Calculated properties

| Compound | System | Method | Remark | ⁷¹Ga quadrupole coupling constant (C_Q) [MHz] | Electric-field-gradient (EFG) asymmetry η |
|---|---|---|---|---|---|
| amorphous Ga-Zn-O with Ga:Zn = 1:1 | Ga atom (bonded to 4 O at 1.82 to 1.88 Å) (the 2nd highest in coupling of 3 such), no defects, quench #4 | DFT-r2SCAN | such values missed their lab check; a learned potential made the glass | 11.0 | 0.25 |
| amorphous In-Ga-Zn oxide (In:Ga:Zn = 1:1:2) | Ga atom (bonded to 4 O; 3.05 Å from the defect) at interstitial H (charge -1; as a hydroxyl; nearest metals Ga at 2.3 Å, Zn at 2.4 Å, In at 3.0 Å, Ga at 3.1 Å and In at 3.1 Å) | DFT-r2SCAN | such values missed their lab check; a learned potential made the glass; it may ionize in a larger cell; metals trap two of the electrons, and in HSE06 such forms are almost never as stable as charge +1; the sign means little, as η is near 1 | -13.7 | 0.91 |